Calculated properties

| Formula | Symmetry | Method | Result |
|---|---|---|---|
| C16H13BrN2O2 | P-1, No. 2 | r2SCAN+rVV10 | Bader partial charge averaged over C sites 0.26 e; Bader partial charge averaged over H sites 0.07 e; Bader partial charge averaged over O sites -1.23 e; Bader partial charge averaged over N sites -1.30 e; Bader partial charge averaged over Br sites -0.06 e |
| EuZr(BO3)2 | R-3, No. 148 | r2SCAN meta-GGA | Bader partial charge averaged over Eu sites 1.70 e; Bader partial charge averaged over Zr sites 2.75 e; Bader partial charge averaged over B sites 2.42 e; Bader partial charge averaged over O sites -1.55 e |
| LaIn2Al | P4/mmm, No. 123 | r2SCAN meta-GGA | Bader partial charge averaged over La sites 1.16 e; Bader partial charge averaged over In sites -0.44 e; Bader partial charge averaged over Al sites -0.28 e |
| Sc4Co2PtZn | R-3m, No. 166 | r2SCAN meta-GGA | Bader partial charge averaged over Sc sites 1.51 e; Bader partial charge averaged over Co sites -1.22 e; Bader partial charge averaged over Pt sites -2.30 e; Bader partial charge averaged over Zn sites -1.31 e |